crystal & symmetry & system & theory & remark & result \\
\hline
clean Si(111)-2×2 with adatoms & - & band of the twist of SiH2 bonded to Cl and Si (one mode per cell) at the reacting site after the step SiH2Cl2(g) → SiH2Cl* + Cl* (at an adatom and the nearest rest atom (bare Si and bare Si)), A$_{cell}$ = 1.5 nm² & rev-vdW-DF2 & the product may have lower forms & harmonic normal-mode frequency 656 1/cm \\
interstitial O in a stack of amorphous Al2O3 between TiN(001) electrodes with 5.2 more O per nm² & - & 2.1 Å from the electrode's outer plane at interface 2, 8.6×10¹³ per cm² & DFT-r2SCAN & one site in one model; the defect moves or rebonds away from this site; includes another atom's leaving its site; includes a wider rearrangement of the stack; not checked against measurements & E$_{f}$ at the electrode's E$_{F}$ (O$_{2}$ molecule reference) -1.87 eV \\
polar orthorhombic (Pca21) HfO2 with Al on 6.25% of the cation sites, Sc on 6.25% of the cation sites and compensating vacancies on 3.12% of the O sites & - & stress-free, one quasi-random Hf28Al2Sc2O62 cell, uniform polarization reversal through the tetragonal structure & DFT (LDA) & not checked against measurements; the tetragonal structure is distorted & ΔE$_{sw}$ (switching barrier) 26.8 meV per formula unit; energy offset of the reversed-polarization state from the starting state, without dopant migration -5.9 meV per formula unit; spontaneous polarization P$_{s}$ (half the switched charge along c) 43.6 μC cm⁻² \\
alpha-quartz SiO$_{2}$ & - & N replacing O neighboring P replacing Si, charge 0, C1 symmetry, local vibrational mode: the 2nd highest of 3, mostly of atoms other than the defect's N and P, in a phonon gap & RPBE at r2SCAN's lattice & its lab check passed, but had no case like this & mode frequency (harmonic) 970 1/cm \\
non-crystalline InGaZnO$_{4}$ & - & Ga atom (neighbours O at 1.90, 1.90, 1.96, 2.00 and 2.01 Å; nearest metal In at 3.12 Å), pristine structure from quench run 4 & HSE06 ΔSCF on r2SCAN geometries & not checked against measurements; a learned potential made the glass & XPS chemical shift ΔE$_{b}$ of the Ga 2p level relative to its mean in the defect-free film -0.09 eV \\
aqueous [Fe(C6H5N3)(H2O)5]³⁺ & - & octahedral, sextet, ligand bound by 1 ring N, protonated at ring N; ligand, in any protonation state: benzotriazole & B3LYP-D4/C-PCM with no outer waters & - & harmonic wavenumber of the highest-frequency mode 3799 1/cm \\
[Co(C$_{6}$H$_{5}$O)(H$_{2}$O)$_{5}$]+ in aqueous media & - & octahedral, quartet, ligand bound by 1 phenolic O; ligand, in any protonation state: phenolate & B3LYP-D4/C-PCM with no outer waters & - & bond length from Co to the ligand's phenolic O 1.963 Å; shortest Co–O(water) distance 2.136 Å; Co–H2O bond length (max) 2.178 Å \\
CH$_{3}$C(CH)OH(ads) → CH$_{2}$C(CH)OH(ads) + H(ads) on the Cu(111) surface & - & - & harmonic transition-state theory on RPBE//rev-vdW-DF2 & - & log10(k$_{f}$/s⁻¹) at 200 °C -3.7; log10(k$_{f}$/s⁻¹) at 300 °C -0.9; log10(k$_{f}$/s⁻¹) at 400 °C 1.1; log10 k$_{b}$ (s⁻¹ per site, unit coverages) at 300 °C 7.8 \\
gas-phase reaction AlCl3 + H2S → AlCl2(SH) + HCl & - & - & transition-state theory on r2SCAN-D4//ωB97M-V & not checked against measurements; the saddle lies below the separated products; the barrier from the reactants' complex may be much higher & log10 of the rate per molecule in s⁻¹ at a co-reactant partial pressure of 100 Pa and 200 °C 2.7; log10 of the rate per molecule in s⁻¹ at a co-reactant partial pressure of 100 Pa and 300 °C 3.2; log10 of the rate per molecule in s⁻¹ at a co-reactant partial pressure of 100 Pa and 400 °C 3.2 \\
gas-phase dissociative electron attachment e⁻ + Mo(NtBu)2Cl2 → Mo(NtBu)Cl2 + NtBu⁻ & - & - & PBE0-D3(BJ)//ωB97X-D3(BJ) & not checked against measurements; the double hybrid and the other functionals disagree & thermodynamic threshold (T = 0 K) 4.09 eV \\
single gas-phase pair of neutral He and Ru atoms & - & different orbitals for different spins, lowest state found & scalar-relativistic r2SCAN & - & ⟨S²⟩(R = 2.2 Å) 6.00; ⟨S²⟩(R = 2.4 Å) 6.00; ⟨S²⟩(R = 2.6 Å) 6.00; ⟨S²⟩(R = 2.8 Å) 6.00; ⟨S²⟩(R = 3 Å) 6.00 \\
dissociative (e,2e) reaction of gas-phase CoS$_{2}$ leading to neutral CoS and the S⁺ ion & - & - & r2SCAN-D4//ωB97X-D3(BJ) & not checked against measurements; a ground state's spin is unsure & thermodynamic threshold (T = 0 K) 13.23 eV \\
gaseous HfEtCl3 & - & name: trichloro(ethyl)hafnium & binary-encounter-Bethe (BEB) theory on Hartree-Fock orbitals with an ωB97M-V threshold & not checked against measurements; Hartree-Fock's electronic state may differ from DFT's & total electron impact ionisation cross-section at 10 eV 0.00452 Å²; total electron impact ionisation cross-section at 12 eV 0.272 Å²; total electron impact ionisation cross-section at 15 eV 1.74 Å²; total electron impact ionisation cross-section at 20 eV 6.23 Å²; total electron impact ionisation cross-section at 30 eV 12.2 Å²; total electron impact ionisation cross-section at 50 eV 17.0 Å² \\
oxygen atom at a regular site near the amorphous HfO$_{2}$/amorphous In$_{2}$O$_{3}$ interface & - & 3.7 Å into the amorphous In2O3 from interface 1, total charge +1, reaction: O-H → H on another O, sought towards the channel's middle & r2SCAN + transition-state theory with a kT/h prefactor & one path at one site in one model; not checked against measurements & log10 of the ZPE-corrected reverse rate constant in s⁻¹ at 125 °C 7.4; log10 of the ZPE-corrected reverse rate constant in s⁻¹ at 400 °C 9.9 \\
HfO$_{2}$ & No. 29 & Y replacing Hf, total magnetic moment 1 μB for q = 0 and 0 μB for q = -1 & HISS & the same atoms are lower as another defect; such values missed their lab check & relaxation energy in charge state 0, from the equilibrium geometry of charge state -1 1.24 eV; Huang–Rhys S of the final charge state 0 after a vertical transition at the geometry of charge state -1 39; ħω_eff, charge state q = 0, along the 0/-1 configuration coordinate 26 meV; relaxation energy in charge state -1, from the equilibrium geometry of charge state 0 1.43 eV; Huang–Rhys S of the final charge state -1 after a vertical transition at the geometry of charge state 0 44; ħω_eff, charge state q = -1, along the 0/-1 configuration coordinate 28 meV \\
single gas-phase pair of neutral Be and Ga atoms & - & zero of energy at infinitely separated atoms, lowest electronic state obtained & scalar-relativistic PBE0 & not checked against measurements & interaction energy at a separation of 1.4 Å 5.563 eV; interaction energy at a separation of 1.5 Å 3.568 eV; interaction energy at a separation of 1.6 Å 2.198 eV; interaction energy at a separation of 1.8 Å 0.714 eV; interaction energy at a separation of 2 Å -0.268 eV; interaction energy at a separation of 2.2 Å -0.660 eV \\
the aqueous cleavage of the Si-O bond of Si(OH)2F-OSiH3 (a cluster model of SiO2) by acid hydrolysis with H3O⁺ & - & 2 further explicit waters, etchant at 1 mol/L, associative path & r2SCAN-D4/SMD//B3LYP-D4 & this method missed its lab check; the change with temperature is unreliable; probably too high, as the hydronium must stay beside the bond & log₁₀(k$_{TST}$/s⁻¹) per bond (80 °C, [etchant] = 1 M) -0.1; log₁₀(k$_{TST}$/s⁻¹) per bond (160 °C, [etchant] = 1 M) 0.7 \\
Bi at an W site in a-WN & - & site average & PBEsol on r2SCAN geometries & not checked against measurements; a learned potential made the glass; some hops differ from the host atom's; only 2 sites gave a value; sites were chosen for an easy hop of the host's atom & E$_{b}$(solute–V_W), neighbouring pair, positive for attraction 0.92 eV \\
β-Si3N4(0001) with 6.0 NH2 and 6.0 NH per nm² & - & Cl atom (in CH3AlCl; bonded to Al; accepting 3 H bonds from N) of the adsorbed product of the step N-H* + AlMe2Cl → N-AlMeCl* + CH4, coverage 0.67 per nm² & PBEsol ΔSCF on r2SCAN+rVV10 geometries & its lab check passed, but had no case like this; the product may have lower forms & chlorine 2p3/2 ionisation energy referred to the adsorbate-free surface's vacuum level after calibration against a single measured line 202.68 eV \\
gas-phase ion-pair formation e⁻ + AlMe(tBu) → AlMe⁺ + tBu⁻ + e⁻ & - & - & CCSD(T)//ωB97X-D3(BJ) & not checked against measurements & thermodynamic threshold (T = 0 K) 9.19 eV \\
isolated W adatom on Ru(0001) whose top layer contains In at a fraction of 1/4 & - & - & transition-state theory on RPBE with PBEsol's prefactor & not checked against measurements; the added element's arrangement is assumed; the prefactor is assumed, and may be tenfold off & k$_{ex}$ per path, adatom ↔ surface atom (T = 25 °C) 2e-25 s⁻¹; k$_{ex}$ per path, adatom ↔ surface atom (T = 100 °C) 5.9e-18 s⁻¹; k$_{ex}$ per path, adatom ↔ surface atom (T = 250 °C) 1.9e-09 s⁻¹; k$_{ex}$ per path, adatom ↔ surface atom (T = 400 °C) 0.00010 s⁻¹ \\
one Co atom on free-standing pristine graphene, at 6% biaxial tension & - & adatom at its binding site & r2SCAN+rVV10 & this method missed its lab check & distance of the atom from the monolayer mid-plane 1.42 Å \\
amorphous In-Ga oxide (In:Ga = 3:1) & - & O atom (bonded to 2 In and 1 Ga; 3.05 Å from the defect) at an O vacancy holding two H (charge +2; as one H on metal and a hydroxyl; the missing O was bonded to 1 In and 2 Ga; nearest metals Ga at 1.7 Å, Ga at 2.2 Å, In at 2.4 Å, In at 3.2 Å and Ga at 3.4 Å) & LAK on r2SCAN geometries & such values missed their lab check; a learned potential made the glass; includes a lasting rearrangement of the glass & electric quadrupole coupling constant C_Q of the O-17 nucleus 4.12 MHz \\
wurtzite ZnO & P63mc & Au on Zn's site, charge -1, Au relaxed off the site & DFT-r2SCAN & - & minimum principal value of the onsite force-constant tensor Φ$_{ii}$ of the gold atom 4.6 eV/Å²; middle eigenvalue of the on-site force-constant matrix of Au 7.6 eV/Å²; Au self-force constant along the stiffest principal axis 22.1 eV/Å² \\
gaseous Zn(dmae)2 & - & name: bis(2-dimethylaminoethoxo)zinc & binary-encounter-Bethe (BEB) theory on Hartree-Fock orbitals with an ωB97M-V threshold & not checked against measurements & total electron impact ionisation cross-section at 10 eV 0.255 Å²; total electron impact ionisation cross-section at 12 eV 1.07 Å²; total electron impact ionisation cross-section at 15 eV 3.00 Å²; total electron impact ionisation cross-section at 20 eV 8.56 Å²; total electron impact ionisation cross-section at 30 eV 17.9 Å²; total electron impact ionisation cross-section at 50 eV 26.8 Å² \\
one In atom filling a single Mo vacancy 5.0 Å beneath the Si-terminated (112) facet of tetragonal-phase MoSi$_{2}$ & - & - & RPBE on rescaled rev-vdW-DF2 geometries & the same calculation in rev-vdW-DF2 missed its lab check on pure metals & reaction energy of In-for-Mo substitution by InH$_{3}$ gas, with 3/2 H$_{2}$(g) and solid Mo as by-products 2.91 eV \\
surface reaction SiClCH3(ads) → SiCH3(ads) + Cl(ads) on C49-TiSi2(021) with Si termination (lattice parameters a < c < b) & - & - & harmonic transition-state theory on r2SCAN+rVV10//rev-vdW-DF2 & the same calculation in rev-vdW-DF2 missed its lab check on barriers & log10(k$_{f}$/s⁻¹) at 200 °C 8.6; log10(k$_{f}$/s⁻¹) at 300 °C 9.3; log10(k$_{f}$/s⁻¹) at 400 °C 9.8; log10 k$_{b}$ (s⁻¹ per site, unit coverages) at 300 °C 3.5 \\
thermal ALD of IrAl on Al/Ir-terminated IrAl(110) from Ir(acac)(CO)2, then AlH3(N(CH3)3) & - & doses: 10 Pa for 2 s then 100 Pa for 10 s, with 5 s purges, acac: acetylacetonate & a mean-field microkinetic model on r2SCAN+rVV10//rev-vdW-DF2 (worse than guessing on published processes) & this model missed its lab check; growth from the precursor alone may be false; the model has no sink for the precursor's carbon, so any that stays limits growth; the cycles deposit an excess of the co-reactant's metal, with solid Al2O3 favoured; the co-reactant alone keeps depositing its own metal & net number of Al atoms deposited per unit area per cycle at 200 °C 3.6 atoms/nm²; net number of Ir atoms deposited per unit area per cycle at 200 °C 0.00 atoms/nm²; net number of Al atoms deposited per unit area per cycle at 300 °C 790 atoms/nm²; net number of Ir atoms deposited per unit area per cycle at 300 °C 0.015 atoms/nm² \\
dissociative ionization of gas-phase RuOF$_{2}$ by electron impact to give RuOF⁺ + F + 2e⁻ & - & - & CCSD(T)//ωB97X-D3(BJ) & not checked against measurements; some of this molecule's thresholds have a large triples correction & thermodynamic threshold (T = 0 K) 13.32 eV \\
an O vacancy near the interface of amorphous Al2O3 on amorphous InGaZn4O7 & - & 0.4 Å into the amorphous Al2O3 from interface 2, at a site bonded to 2 Al + 1 In & DFT-HSE06 & one site in one model & total spin magnetic moment (q = +2) 0.00 Bohr magnetons; smallest Al-Al interatomic distance across the vacant site (charge state +2) 4.57 Å \\
(Al, F) co-doped rutile TiO$_{2}$ with 1 Al replacing Ti and 1 F replacing O in 8 formula units & - & most stable candidate in the search, (101) layer of P1 symmetry locked in plane to the IrO$_{2}$ lattice, rutile prototype axes & PBEsol on r2SCAN+rVV10 geometries & not checked against measurements; for one orientation of the dopants & a-axis Born effective charge averaged over the O atoms -2.91 e; mean Born effective charge Z*$_{bb}$ of O -2.79 e; ⟨Z*$_{cc}$⟩ of O -3.37 e; a-axis Born effective charge averaged over the F atoms -1.60 e; mean Born effective charge Z*$_{bb}$ of F -1.56 e; ⟨Z*$_{cc}$⟩ of F -1.69 e \\
O at the Σ3 (111)[1-10] symmetric tilt grain boundary in bcc Mo & - & interstitial, 2.91 solute atoms per nm² & DFT-r2SCAN & - & minimum O–Mo separation 2.11 Å; net Bader charge of the O solute atom -1.25 e; Δδ$_{n}$ (normal expansion, relative to clean GB) 0.13 Å \\